Calculated properties

formula  symmetry  theory  K0 [GPa]
In6PAs5  P3m1  LDA  61
Rh9Mo  #187  PET-MAD-S 1.6 (machine-learned potential)  246